When COOH on Ru(0001) with 3.1 Me-amd nm⁻² preadsorbed (1.59 nm² cell, Me-amd: N,N'-dimethylacetamidinate) is calculated with RPBE//rev-vdW-DF2 (remark: the same calculation in rev-vdW-DF2 missed its lab check on clean surfaces; the clean surface's cell may differ in width), the change in adsorbate binding energy from the clean surface (positive = weakened, negative = strengthened) is 0.84 eV.
We ran optB88-vdW//rev-vdW-DF2 on atomic O adsorbed on Mo(110) precovered with 2.3 acac per nm² (1.75 nm² cell, acac: acetylacetonate) (remark: the same calculation in rev-vdW-DF2 missed its lab check on clean surfaces; the layer has a lower arrangement that the search missed; the clean surface's cell may differ in width) and found that its change in adsorbate binding energy from the clean surface (positive = weakened, negative = strengthened) is 0.16 eV.
We ran RPBE//rev-vdW-DF2 on Ir(hfac)(CO)2 adsorbed on Ir(211) precovered with 7.7 NH per nm² (1.82 nm² cell, hfac: hexafluoroacetylacetonate) (remark: the same calculation in rev-vdW-DF2 missed its lab check on clean surfaces; an adsorbed state may be short-lived; it may split as it lands; it binds differently on the clean surface) and found that its change in adsorbate binding energy from the clean surface (positive = weakened, negative = strengthened) is 2.24 eV.
When Al(C2H5)3 adsorbed on the Al/Ni-terminated (110) surface of NiAl precovered with 1.2 iPr-amd per nm² (1.64 nm² cell, iPr-amd: N,N'-diisopropylacetamidinate) is calculated with optB88-vdW//rev-vdW-DF2 (remark: the same calculation in rev-vdW-DF2 missed its lab check on clean surfaces; the layer rearranges into a higher form than its reference, and a lower one may exist; the clean surface's cell may differ in width), the change in adsorbate binding energy from the clean surface (positive = weakened, negative = strengthened) is 0.40 eV.
We ran RPBE//rev-vdW-DF2 on OOH on O-precovered Rh(111) (11.9 O/nm²) (lateral cell area: 1.01 nm²) (remark: the same calculation in rev-vdW-DF2 missed its lab check on clean surfaces; the layer rearranges into a higher form than its reference, and a lower one may exist; an adsorbed state may be short-lived; a bond is so stretched that an adsorbate may be little more than its pieces; includes a transfer of charge that depends on the cell, and is probably overstated) and found that its change in adsorbate binding energy from the clean surface (positive = weakened, negative = strengthened) is 0.91 eV.
When Co(acac)3 adsorbed on Si-terminated CoSi2(111) precovered with 4.0 I per nm² (1.49 nm² cell, acac: acetylacetonate) is calculated with optB88-vdW//rev-vdW-DF2 (remark: the same calculation in rev-vdW-DF2 missed its lab check on clean surfaces; it binds differently on the clean surface), the change in adsorbate binding energy from the clean surface (positive = weakened, negative = strengthened) is -0.25 eV.
We ran rev-vdW-DF2 on Al(CH3CH(CH2)CH3)3 adsorbed on Al-terminated RuAl(100) precovered with 13.6 O per nm² (lateral cell area: 1.61 nm²) (remark: this method missed its lab check on clean surfaces; the surface itself rearranges; the layer rearranges into a lower form than its reference; an adsorbed state may be short-lived; the search may have missed a lower arrangement of the layer; may include a further rebuilding of the surface; the clean surface was searched harder than the layer; it binds differently on the clean surface) and found that its change in adsorbate binding energy from the clean surface (positive = weakened, negative = strengthened) is 0.13 eV.
When SiH2I2 adsorbed on the Co/Si-terminated (100) surface of CoSi at an acetylacetonate precoverage of 2.6 nm⁻² (1.56 nm² cell, acac: acetylacetonate) is calculated with r²SCAN+rVV10//rev-vdW-DF2 (remark: the same calculation in rev-vdW-DF2 missed its lab check on clean surfaces; it may split as it lands; an adsorbate has partly split; an adsorbed state may be short-lived; the slab's lower magnetic state isn't used; the clean surface's cell may differ in width), the change in adsorbate binding energy from the clean surface (positive = weakened, negative = strengthened) is 1.54 eV.
When TaCl5 on the Si-terminated (10-12) surface of TaSi2 precovered with 13.8 H/nm² (lateral cell area: 1.53 nm²) is calculated with RPBE//rev-vdW-DF2 (remark: the same calculation in rev-vdW-DF2 missed its lab check on clean surfaces; the clean surface was searched harder than the layer; it binds differently on the clean surface), the change in adsorbate binding energy from the clean surface (positive = weakened, negative = strengthened) is 0.21 eV.
When SiH3N(CH3)2 adsorbed on Si-terminated NbSi2(10-12) precovered with 7.8 CH3 per nm² (1.53 nm² cell) is calculated with r²SCAN+rVV10//rev-vdW-DF2 (remark: the same calculation in rev-vdW-DF2 missed its lab check on clean surfaces; the surface itself rearranges; an adsorbed state may be short-lived; it may split as it lands; may include a further rebuilding of the surface; it binds differently on the clean surface), the change in adsorbate binding energy from the clean surface (positive = weakened, negative = strengthened) is 1.46 eV.
We ran RPBE//rev-vdW-DF2 on SiH3 adsorbed on Ni/Si-terminated NiSi(111) precovered with 1.3 iPr-amd per nm² (1.54 nm² cell, iPr-amd: N,N'-diisopropylacetamidinate) (remark: the same calculation in rev-vdW-DF2 missed its lab check on clean surfaces; the clean surface's cell may differ in width) and found that its change in adsorbate binding energy from the clean surface (positive = weakened, negative = strengthened) is 0.32 eV.
We ran rev-vdW-DF2 on WOF4 on Si-terminated tetragonal WSi2(112) in the presence of preadsorbed hydrogen (7.2 × 10¹⁴ atoms/cm²) (lateral cell area: 1.24 nm²) (remark: this method missed its lab check on clean surfaces; it binds differently on the clean surface) and found that its change in adsorbate binding energy from the clean surface (positive = weakened, negative = strengthened) is 0.07 eV.
When SiH3N(CH3)2 adsorbed on a silicon-terminated C54 TiSi2(111) surface already carrying 3.7 N(CH3)2 per square nanometer (lateral cell area: 1.36 nm²) is calculated with r²SCAN+rVV10//rev-vdW-DF2 (remark: the same calculation in rev-vdW-DF2 missed its lab check on clean surfaces; an adsorbed state may be short-lived; it may split as it lands; it binds differently on the clean surface), the change in adsorbate binding energy from the clean surface (positive = weakened, negative = strengthened) is 0.68 eV.
When SiH3CH3 adsorbed on Si-terminated Mo3Si(110) precovered with 8.9 Cl per nm² (1.35 nm² cell) is calculated with rev-vdW-DF2 (remark: this method missed its lab check on clean surfaces; it binds differently on the clean surface), the change in adsorbate binding energy from the clean surface (positive = weakened, negative = strengthened) is 1.22 eV.
We ran optB88-vdW//rev-vdW-DF2 on AlI3 on Me-amd-precovered Al/Sc-terminated Al3Sc(111) (2.5 Me-amd/nm²) (2.03 nm² cell, Me-amd: N,N'-dimethylacetamidinate) (remark: the same calculation in rev-vdW-DF2 missed its lab check on clean surfaces; an adsorbed state may be short-lived; it may split as it lands; the clean surface's cell may differ in width) and found that its change in adsorbate binding energy from the clean surface (positive = weakened, negative = strengthened) is 0.38 eV.